Calculated properties

compound, space group, case, method, remark, result
Ir₂ZrIn, "I4/mmm, No. 139", -, r²SCAN, -, EFG tensor eigenvalue V_zz for Ir 7.72 ×10²¹ V/m²; EFG asymmetry parameter η at the Ir site 0.00; absolute value of the nuclear quadrupole coupling constant of iridium 152 MHz; highest Ir NQR frequency 76.2 MHz
MnFe₂Al₃, "Pmmm, No. 47", -, r²SCAN, -, modulus of elasticity in shear 74.3 GPa; E-modulus 186 GPa; Poisson ratio 0.25; bulk modulus B 125 GPa; elastic anisotropy (universal index) 2.2
Tl₂CrCl₃F, "Cmmm, No. 65", -, HSE06, -, calculated band gap E_g 2.24 eV
Ba₃Fe₂WO₉, "P-3m1, No. 164", -, r²SCAN + SOC, -, orbital magnetic moment of iron with spins along c 0.020 μB; local orbital moment on Fe for spin quantisation along the a axis 0.019 μB
Hg₂ReBr₈, "C2/m, No. 12", -, r²SCAN+rVV10 shifted to the HSE06 gap, -, refractive-index anisotropy at 589 nm 0.233
Ni₂Cu, "P-3m1, No. 164", -, r²SCAN, -, stiffness coefficient c12 134 GPa
CsIrO4, I41/a, 193Ir Mössbauer spectrum, r²SCAN, -, Ir quadrupole splitting 0.38 mm/s; EFG tensor eigenvalue V_zz for Ir 2.45 ×10²¹ V/m²; EFG asymmetry parameter η at the Ir site 0.02
Hf₀.₃₃₃₃O₀.₆₆₆₇ glass, -, "Fe_Hf, mean value for the sites sampled", HSE06, this method failed its lab check; a learned potential made the glass, effective Hubbard correlation energy U of the defect in the -1 charge state 2.19 eV; effective Hubbard correlation energy U of the defect in the -2 charge state 2.17 eV
columbite-type magnesium niobate, -, "F_O, 8d site (0.08, 0.12, 0.59), growth conditions most favorable to the defect", r²SCAN with HSE06 band edges, -, formation energy at the VBM for charge state 0 0.77 eV
melilite-type Ba₂MgGe₂O₇, -, "Al_Ge, in the growth regime where the defect forms most readily", r²SCAN with HSE06 band edges, -, formation energy at the VBM for charge state 0 2.11 eV; formation energy at the VBM for charge state -1 3.63 eV
Zr₃IrPdAuZn₃, "P-6, No. 174", -, r²SCAN, -, EFG tensor eigenvalue V_zz for Ir 39.8 ×10²¹ V/m²; EFG asymmetry parameter η at the Ir site 0.00
Na₂MgSi₅O₁₂ clinopyroxene, -, "Tb_Na, Wyckoff 2f, x = 0.5, y = 0.46, z = 0.25, most favourable chemical potentials for this defect", r²SCAN with HSE06 band edges, further charges may be stable, defect formation enthalpy with the Fermi energy at midgap 0.16 eV
β-tungsten(VI) oxide, "Pbcn, No. 60", Cuᵢ, r²SCAN with HSE06 band edges, further charges may be stable, E_c − ε(2+/+) 0.48 eV
Mg2IrZn, Pmmn, -, r²SCAN, -, EFG tensor eigenvalue V_zz for Ir 5.12 ×10²¹ V/m²; EFG asymmetry parameter η at the Ir site 0.94
P2₁/m ZrS₃ (001) grown on R-3m GeSb₂Te₄ (0001), -, -, r²SCAN+rVV10 with HSE06 band edges, this method missed its lab check, CBO (ZrS₃ relative to GeSb₂Te₄) -0.20 eV
Ba₄RhAu₂, "C2/m, No. 12", 197Au Mössbauer parameters, r²SCAN, -, Au quadrupole splitting -0.41 mm/s; EFG tensor eigenvalue V_zz for Au -3.74 ×10²¹ V/m²; EFG asymmetry parameter η at the Au site 0.46